H-transfer step from adsorbed CH2CHCH to the Mo(110) surface, CH2CHCH* → CHCHCH* + H* by harmonic transition-state theory on r2SCAN+rVV10//rev-vdW-DF2 (remark: the same calculation in rev-vdW-DF2 missed its lab check on barriers) => log10 of the forward rate constant in s⁻¹ (200 °C) 10.2, log10 of the forward rate constant in s⁻¹ (300 °C) 10.7, log10 of the forward rate constant in s⁻¹ (400 °C) 11.1, log10 of the backward rate constant in s⁻¹ (300 °C, per site at unit coverages) 4.8
reaction Ru(dmbd)* → Ru* + dmbd* on Ru(10-15), dmbd: 2,3-dimethylbutadiene by harmonic transition-state theory on rev-vdW-DF2 (remark: this method missed its lab check on barriers) => log10 of the forward rate constant in s⁻¹ (200 °C) 8.5, log10 of the forward rate constant in s⁻¹ (300 °C) 9.3, log10 of the forward rate constant in s⁻¹ (400 °C) 9.8, log10 of the backward rate constant in s⁻¹ (300 °C, per site at unit coverages) 7.5
the reaction cyclo[CH2CHCHCHCH2CHCHCH]* + O* → cyclo[CCHCH2CHCHCHCH2CH]* + OH* on Rh(111) by harmonic transition-state theory on r2SCAN+rVV10//rev-vdW-DF2 (remark: the same calculation in rev-vdW-DF2 missed its lab check on barriers; the slab's lower magnetic state isn't used) => log10 of the forward rate constant in s⁻¹ (200 °C, per site at unit coverages) -2.7, log10 of the forward rate constant in s⁻¹ (300 °C, per site at unit coverages) 0.1, log10 of the forward rate constant in s⁻¹ (400 °C, per site at unit coverages) 2.1, log10 of the backward rate constant in s⁻¹ (300 °C, per site at unit coverages) 2.1
H-transfer step from adsorbed CHCHCHCCHO to the Ir(111) surface, CHCHCHCCHO* → CCHCHCCHO* + H* by harmonic transition-state theory on RPBE//rev-vdW-DF2 => log10 of the forward rate constant in s⁻¹ (200 °C) 9.0, log10 of the forward rate constant in s⁻¹ (300 °C) 9.8, log10 of the forward rate constant in s⁻¹ (400 °C) 10.4, log10 of the backward rate constant in s⁻¹ (300 °C, per site at unit coverages) 9.0